Calculated properties

According to PET-MAD-S 1.6+D3(BJ) (machine-learned potential), X2-scandium oxyorthosilicate (space group C2/c) has a cell volume per atom of 11.6 Å3/atom.
According to mBEEF, FeGa2Al6 (space group P-62m) has a cell volume per atom of 15.5 Å3/atom.
At the HSEsol level, Be2CdHgSe4 (space group I-42m) shows a cell volume per atom of 21.9 Å3/atom.
At the TPSS level, TaMoNiAl (space group F-43m) (+1.5% uniaxial strain along [001]) shows a cell volume per atom of 14.8 Å3/atom.